Calculated properties

compound	space group	case	theory	static refractive index in the independent-particle approximation	independent-particle birefringence Δn in the long-wavelength limit	observed
LaNb3O6	Cm	gap: HSE06, wavelength: 589, thickness: 500	r²SCAN with independent particles and HSE06's gap, at long wavelengths	2.78	0.725	-
Tl2AgGaF6	R-3	gap: HSE06, wavelength: 589, thickness: 500	r²SCAN+rVV10 with independent particles and HSE06's gap, at long wavelengths	1.77	0.021	-
ordered Sc2I1.5Cl1.5	Cm	gap: HSE06, wavelength: 589, thickness: 500	r²SCAN+rVV10 with independent particles and HSE06's gap, at long wavelengths	2.73	0.073	-
KCuSe	P63/mmc	gap: HSE06, wavelength: 808, thickness: 500	r²SCAN with independent particles and HSE06's gap, at long wavelengths	2.40	0.553	-
EuSO4	I41/a	gap: HSE06, wavelength: 589, thickness: 500	r²SCAN+rVV10 with independent particles and HSE06's gap, at long wavelengths	1.75	0.009	EuSO4 (BaSO4 type, Pnma): refractive index = 1.666 (single crystal, at 589 nm, least principal value)
Rb2O2	Immm	gap: G0W0, wavelength: 589, thickness: 500	r²SCAN+rVV10 with independent particles and G0W0's gap, at long wavelengths	1.58	0.110	-
TaVH2Se4	P-6m2	gap: HSE06, wavelength: 589, thickness: 500	r²SCAN+rVV10 with independent particles and HSE06's gap, at long wavelengths	3.35	0.409	-
V2SiO4	Fd-3m	gap: HSE06, wavelength: 589, thickness: 500	r²SCAN+U with independent particles and HSE06's gap, at long wavelengths	2.05	0.008	-
PbCO3	R3m	gap: own, wavelength: 589, thickness: 500	r²SCAN+rVV10 with independent particles and r²SCAN+rVV10's gap, at long wavelengths	2.09	0.266	PbCO3 (cerussite, Pnma): refractive index = 2.08 (at 589 nm, single value), size of the birefringence = 0.274 (single crystal, at 589 nm)
ordered CdGe0.5Si0.5As2	I-4	gap: HSE06, wavelength: 827, thickness: 500	r²SCAN+rVV10 with independent particles and HSE06's gap, at long wavelengths	3.42	0.020	-
LuYTaVO8	I-4	gap: HSE06, wavelength: 589, thickness: 500	r²SCAN with independent particles and HSE06's gap, at long wavelengths	2.11	0.085	-
La2Se3	P-3m1	gap: HSE06, wavelength: 589, thickness: 500	r²SCAN with independent particles and HSE06's gap, at long wavelengths	2.63	0.047	-
Mg2SnO4	P4122	gap: G0W0, wavelength: 589, thickness: 500	r²SCAN with independent particles and G0W0's gap, at long wavelengths	1.72	0.004	-
Fe3O4	I41/amd	gap: HSE06, wavelength: 589, thickness: 500	r²SCAN+U with independent particles and HSE06's gap, at long wavelengths	2.26	0.006	Fe3O4 (magnetite, Fd-3m): refractive index = 2.42 (visible)
Hg2CdO2	C2/m	gap: HSE06, wavelength: 589, thickness: 500	r²SCAN with independent particles and HSE06's gap, at long wavelengths	2.69	0.603	-
NaRhO2	Fd-3m	gap: G0W0, wavelength: 589, thickness: 500	r²SCAN with independent particles and G0W0's gap, at long wavelengths	2.34	0.000	-